formula & case & method & result \\
\hline
wurtzite GaN containing 33.3 at.% scandium relative to total cations & (0001) epitaxial film, biaxial strain of +2%, alloy modelled by one Ga32Sc16N48 SQS, spatially uniform P reversal passing through hexagonal BN-like layers & GGA-PBEsol & ½ΔP on switching, c-axis component 105.6 μC/cm² \\
columnar-ordered Mg-substituted wurtzite ZnO (Mg on 25% of cation sites, filled columns parallel to the c axis) & σ = 0, Zn36Mg12O48 cell, uniform +P → layered hexagonal → −P switching & r²SCAN+rVV10 & ½ΔP on switching, c-axis component 83.4 μC/cm²; average anion displacement relative to the cations 1.219 Å; path-averaged Z* per anion -2.00 e \\
wurtzite Ga0.75Sc0.25N containing 4.17 at.% yttrium relative to total cations & stress-free, one Ga34Sc12Y2N48 SQS, homogeneous ferroelectric reversal along the path through the layered-hexagonal nonpolar reference & r²SCAN+rVV10 & ½ΔP on switching, c-axis component 117.4 μC/cm²; average anion displacement relative to the cations 1.193 Å; path-averaged Z* per anion -3.00 e \\
wurtzite ZnO containing 16.7 at.% magnesium relative to total cations & (0001) epitaxial film, biaxial strain of 0%, alloy modelled by one Zn40Mg8O48 SQS, spatially uniform P reversal passing through hexagonal BN-like layers & r²SCAN+rVV10 & ½ΔP on switching, c-axis component 84.1 μC/cm²; average anion displacement relative to the cations 1.231 Å; path-averaged Z* per anion -2.00 e \\
wurtzite GaN containing 8.33 at.% gadolinium relative to total cations & (0001) epitaxial film, biaxial strain of 0%, alloy modelled by one Ga44Gd4N48 SQS, spatially uniform P reversal passing through hexagonal BN-like layers & GGA-PBEsol & ½ΔP on switching, c-axis component 126.9 μC/cm² \\
wurtzite Al0.75Sc0.25N containing 8.33 at.% gallium relative to total cations & (0001) epitaxial film, biaxial strain of 0%, alloy modelled by one Al32Sc12Ga4N48 SQS, spatially uniform P reversal passing through hexagonal BN-like layers & r²SCAN+rVV10 & ½ΔP on switching, c-axis component 118.2 μC/cm²; average anion displacement relative to the cations 1.112 Å; path-averaged Z* per anion -3.00 e \\
wurtzite AlN containing 12.5 at.% boron relative to total cations & stress-free, one Al42B6N48 SQS, homogeneous ferroelectric reversal along the path through the layered-hexagonal nonpolar reference & GGA-PBEsol & ½ΔP on switching, c-axis component 140.4 μC/cm² \\
wurtzite Al0.75Sc0.25N containing 8.33 at.% boron relative to total cations & stress-free, one Al32Sc12B4N48 SQS, homogeneous ferroelectric reversal along the path through the layered-hexagonal nonpolar reference & r²SCAN+rVV10 & ½ΔP on switching, c-axis component 122.4 μC/cm²; average anion displacement relative to the cations 1.117 Å; path-averaged Z* per anion -3.02 e \\
wurtzite GaN with Y on 8.33% of the cation sites & stress-free, one quasi-random Ga44Y4N48 cell, uniform polarization reversal through the layered hexagonal structure & r²SCAN & ½ΔP on switching, c-axis component 126.6 μC/cm² \\
wurtzite AlN with Sc on 12.5% of the cation sites & stress-free, one quasi-random Al42Sc6N48 cell, uniform polarization reversal through the layered hexagonal structure & GGA-PBEsol & ½ΔP on switching, c-axis component 125.6 μC/cm² \\
O-doped wurtzite AlN with O on 12.5% of anion sites and charge-compensating vacancies on 4.17% of cation sites & σ = 0, Al46N42O6 cell, uniform +P → layered hexagonal → −P switching & DFT-LDA & ½ΔP on switching, c-axis component 127.7 μC/cm² \\
wurtzite GaN with Zn on 2.08% of the cation sites and O on 2.08% of the anion sites & stress-free, one quasi-random Ga47ZnN47O cell, uniform polarization reversal through the layered hexagonal structure & DFT-LDA & ½ΔP on switching, c-axis component 135.5 μC/cm² \\
wurtzite Al0.83Sc0.17N containing 8.33 at.% yttrium relative to total cations & stress-free, one Al36Sc8Y4N48 SQS, homogeneous ferroelectric reversal along the path through the layered-hexagonal nonpolar reference & r²SCAN & ½ΔP on switching, c-axis component 115.1 μC/cm² \\
wurtzite GaN containing 25 at.% scandium relative to total cations & (0001) epitaxial film, biaxial strain of -2%, alloy modelled by one Ga36Sc12N48 SQS, spatially uniform P reversal passing through hexagonal BN-like layers & DFT-LDA & ½ΔP on switching, c-axis component 133.5 μC/cm² \\
wurtzite GaN containing 16.7 at.% boron relative to total cations & (0001) epitaxial film, biaxial strain of -3%, alloy modelled by one Ga40B8N48 SQS, spatially uniform P reversal passing through hexagonal BN-like layers & r²SCAN+rVV10 & ½ΔP on switching, c-axis component 153.7 μC/cm²; average anion displacement relative to the cations 1.314 Å; path-averaged Z* per anion -2.87 e \\
wurtzite GaN containing 8.33 at.% yttrium relative to total cations & (0001) epitaxial film, biaxial strain of +2%, alloy modelled by one Ga44Y4N48 SQS, spatially uniform P reversal passing through hexagonal BN-like layers & DFT-LDA & ½ΔP on switching, c-axis component 121.0 μC/cm² \\